| compound | case | functional | remark | binding energy E_b of the indium 3d5/2 level with respect to the vacuum level of the surface without adsorbates (calibrated to one measured line) [eV] |
|---|---|---|---|---|
| bare (111) surface of cubic bixbyite In₂O₃ | surface In atom (bonded to 5 O, and to Cl of the adsorbate; 0.9 Å below the adsorbate-free surface's top heavy atom; one of 2 alike) beside reacted BCl3 (split into BCl2 (on O) and Cl (on In)), adsorbate coverage of 0.56 per nm² | PBEsol ΔSCF on r2SCAN+rVV10 geometries | its lab check passed, but had no case like this; its calibration, in a metal, may not carry over; other products may be lower | 449.57 |
| bare InP(110) | surface In atom (bonded to 3 P, and to N of the adsorbate; 2.4 Å below the adsorbate-free surface's top heavy atom) beside reacted NF3 (split into N (on In and P), 2 × F (on P) and F (on In)), coverage 0.68 per nm² | r2SCAN ΔSCF on r2SCAN+rVV10 geometries | its lab check passed, but had no case like this; its calibration, in a metal, may not carry over; other products may be lower | 449.42 |